DFT results

Ga6As [R-3m], temperature: 300; r²SCAN; relative weight of four-phonon processes in the scattering of heat-conducting phonons at 300 K (r2SCAN Boltzmann transport) 12.6 %; Λ_50 at 300 K (phonon BTE, r2SCAN) 111.0 nm
Ga4SiSb2Se [I-42m]; AMSET without the carriers' screening of phonons (r²SCAN's bands fitted to HSE06's, with spin-orbit coupling); polar optical phonon (POP) fraction of intrinsic hole scattering at 600 K 86 %; thermoelectric power factor (PF) anisotropy ratio, best/worst axis, with hole doping optimized for the best axis (AMSET, T = 600 K) 1.1; AMSET best-axis power factor S²σ at optimal hole doping at 600 K 33.1 μW/(cm K²); AMSET electrical conductivity at 600 K for a hole concentration of 10¹⁹ cm⁻³ 146 S/cm; μ_p from AMSET at 600 K and 10¹⁹ holes/cm³ 91 cm²/Vs
niobium gallium carbide MAX phase [P63/mmc]; G0W0 from r²SCAN; τ_e at 2 eV (G₀W₀) 7.6 fs; electron λ_inel (2 eV, G₀W₀) 2.6 nm; electron λ_inel (5 eV, G₀W₀) 0.8 nm; G0W0 quasiparticle lifetime of holes 2 eV below the Fermi level 9.5 fs; hole IMFP at 2 eV (G0W0) 2.9 nm
MgZnS2 [Pna21], temperature: 300; r²SCAN+rVV10; c-axis lattice thermal conductivity at 300 K from the Boltzmann transport equation with r2SCAN 13.60 W m-1 K-1
Gd3ONSe2 [C2/m]; HSE; calculated minimum direct band gap 2.77 eV
LaGaTe2 [R-3m]; r²SCANh; electronic part of the relative permittivity (ε_el) 9.36; lowest zone-centre optical mode frequency 51 cm-1; ω_max(Γ) with LO–TO splitting 158 cm-1
MnNiSn [F-43m]; r²SCAN; incompressibility 102 GPa
Ag2SnTeS2 [Cmc21], (110) surface; r²SCAN+rVV10 (remark: perhaps lowered by a distortion); surface energy γ 0.39 J/m²
MgCdO2 [Pmc21]; HSE; E_form -1.85 eV atom⁻¹
Ba2Ca2Sb2S [I4/mmm]; HSE; calculated minimum direct band gap 1.12 eV; mass density 4.23 g cm⁻³; formation energy ΔE_cp relative to the most competing phases -6 meV atom⁻¹
Heusler Au2MnAl; r²SCAN; net magnetization 1.03 Bohr magnetons per atom; vs lab value: saturation moment per atom = 0.775 μB
Y4HfN5 [I4/m]; r²SCAN; mass density 7.23 g cm⁻³; formation energy ΔE_cp relative to the most competing phases 12 meV atom⁻¹; energy of cohesion 6.65 eV atom⁻¹; DOS at the Fermi level 0.14 per eV per atom
gallium(III) selenide (Ga2Se3) [I41md]; r²SCANh; E_form -0.73 eV atom⁻¹; vs lab value: Ga2Se3 (phase not stated): formation enthalpy = -406 kJ/mol
In2AlBi3 [I-4m2]; r²SCAN+rVV10 (remark: without scattering by electrons; metallic, and in good metals electrons carry most of the heat; the lattice part leaves out scattering by electrons, so may be too high); r2SCAN phonon thermal conductivity in the a direction at 300 K from Boltzmann transport theory 4.60 W m-1 K-1; b-axis lattice thermal conductivity at 300 K from the Boltzmann transport equation with r2SCAN 4.60 W m-1 K-1; c-axis lattice thermal conductivity at 300 K from the Boltzmann transport equation with r2SCAN 2.98 W m-1 K-1; isotopically pure average lattice thermal conductivity at 300 K (r2SCAN, BTE) 4.06 W m-1 K-1; max. principal κ_L (300 K, BTE, r2SCAN) 4.60 W m-1 K-1
(10-13)-oriented Ta2Fe3Ga surface [P63/mmc]; r²SCAN; surface energy γ 2.75 J/m²
Hf5ZnSb3 [P63/mcm], (0001) surface; r²SCAN; surface energy γ 1.55 J/m²